Calculated properties

Calculations on vanadium at the Cr position (site 1 of 2) in Cr2Mo2CN3 (space group P3m1, No. 156) (dopant: V, 25%) with DFT (r2SCAN) yield a density of electronic states g(E) within roughly 0.4 eV on either side of the Fermi level of 0.440 states/eV per atom.